adsorbate-free Co(0001), O atom (bonded to C; one of 3 alike) of intact adsorbed Mo(CO)6, areal coverage of 1.19 per square nanometer by r²SCAN ΔSCF on r²SCAN+rVV10 geometries (remark: not checked against measurements; at best metastable, as a reacted form is lower) → initial-state part of the O 1s shift (relative to O bonded to C in gaseous hexacarbonylmolybdenum, after adding the adsorbate-free surface's work function) -0.06 eV
gaseous Ir(iPr-amd)(CO)2, name: dicarbonyl(N,N'-diisopropylacetamidinato)iridium by ωB97M-V without VV10//ωB97X-D3(BJ) (remark: not checked against measurements) → static isotropic electronic polarizability α_iso 26.8 Å^3
Rh [Fm-3m, cubic], manganese replacing rhodium at the intrinsic stacking fault on the (111) plane by r²SCAN → manganese Bader net charge at the nearest site to the fault plane 0.90 e, nearest-neighbour distance of Mn at the site closest to the fault plane 2.683 angstrom, net atomic charge of Mn from Bader analysis, far from the fault 0.90 e, shortest bond length of Mn in the bulk-like region away from the fault 2.68 angstrom, relaxation volume at a bulk-like site far from the fault plane 0.0 Å^3
the aqueous cleavage of the Ge-Si bond of Ge(SiH3)F2-SiH3 (a cluster model of SiGe) by OH⁻, 3 further explicit waters, etchant at 1 mol/L, associative path by ωB97M-V/C-PCM//B3LYP-D4 (remark: this method missed its lab check; the change with temperature is unreliable; ωB97M-V's barriers for Ge and SiGe are far above those from measured etch rates) → common logarithm of the transition-state theory (TST) rate per bond per second in 1 molar etchant at 80 °C -4.4